{"formula": "amorphous In-Ga-Zn oxide (In:Ga:Zn = 2:1:3)", "case": "O atom (neighbours Zn at 1.97 Å (which has 4 O), In at 2.03 Å (5 O), In at 2.13 Å (6 O)), defect-free, quenched sample 6, 1 eV broadening, energy scale calibrated to ZnO's measured peak", "xc": "LAK with a full core hole on r2SCAN geometries", "remark": "such values missed their lab check; a learned potential made the glass", "O K-edge absorption onset at a cross section of 0.25 Mb [eV]": 531.20, "intensity-weighted mean energy of the O K-edge absorption (528–548 eV) [eV]": 538.37, "energy position of peak 1 of 2 in the O K-edge X-ray absorption near-edge structure [eV]": 533.9, "position of the 2nd of 2 oxygen K-edge absorption peaks [eV]": 539.3}
{"formula": "α-cristobalite SiO2(101) at a surface fluorine coverage of 4.9 nm⁻²", "case": "surface Si atom (bonded to F and 3 O, and to N of the adsorbate; 1.2 Å below the adsorbate-free surface's top heavy atom) beside reacted Zr(NMe2)4 (split into C6H18FN3Zr (with F from the slab, on O and Si) and C2H6N (on Si)), surface concentration Γ = 0.61 nm⁻²", "xc": "r2SCAN on r2SCAN+rVV10 geometries", "remark": "other products may be lower", "Bader effective charge of silicon in the ground state [e]": 3.23, "Bader charge on Si in the core-hole state, including the charge of the hole [e]": 3.38}